First-principles data

At the DFT-LDA level, rock-salt hafnium carbide (remark: without LO-TO splitting) shows a maximum zone-center phonon frequency (no LO-TO splitting) of 457 cm-1.
According to r2SCAN+D3(BJ), H2CuSiO4 (space group Pm) has a net spin moment of 0.12 μB per atom.